Calculated properties

According to PET-OMat-S (machine-learned potential), ScAlBN3 (P-3m1) has a formation energy per atom of -0.63 eV atom⁻¹.
At the PBE level, PbCdTe2 (Cm) (remark: doubtful: it includes the strain energy of another functional's geometry) shows a formation energy per atom of -0.39 eV atom⁻¹.
At the rSCAN level, SnZnSe2 (P4/mmm) (remark: doubtful: it includes the strain energy of another functional's geometry) shows a formation energy per atom of 0.02 eV atom⁻¹.
According to PBE+U, NaSrMnF6 (C2/c) has a formation energy per atom of -3.34 eV atom⁻¹.
According to r2SCAN, NaYSe2 (R-3m) (remark: doubtful: it includes the strain energy of another functional's geometry) has a formation energy per atom of -2.01 eV atom⁻¹.
At the PBEsol level, SnHg2Se2Te (Immm) shows a formation energy per atom of -0.22 eV atom⁻¹.
According to SevenNet-l3i5 (machine-learned potential), ThCr2Si2-type LaCo2P2 (I4/mmm) has a formation energy per atom of -1.04 eV atom⁻¹.
At the PBE level, ScAlO3 (R3c) shows a formation energy per atom of -3.20 eV atom⁻¹.
According to PBEsol+D3(BJ), 3R-CaSi2 (R-3m) (started as R-3m (form 1)) has a formation energy per atom of -0.46 eV atom⁻¹. In experiments on CaSi2 (C12, R-3m), the formation enthalpy is -151 kJ/mol (298 K).
At the TPSS level, Hf2ZrNbO8 (Amm2) (remark: doubtful: it includes the strain energy of another functional's geometry) shows a formation energy per atom of -3.19 eV atom⁻¹.
According to PBE, MoRe6Co (P-6m2) (remark: doubtful: it includes the strain energy of another functional's geometry) has a formation energy per atom of 0.08 eV atom⁻¹.
According to LDA, Ga3PAs2 (P3m1) (remark: doubtful: it includes the strain energy of another functional's geometry) has a formation energy per atom of -0.33 eV atom⁻¹.